Q: What does DD-PBE0 on HSE06 geometries give for the Te–vacancy pair in silicon (Si) (Q = -1, S = 1/2, point group ~Cs)?
A: The N↑ − N↓ summed over all Si atoms is 0.98 electrons and the N↑ − N↓ summed over all Te atoms is 0.02 electrons.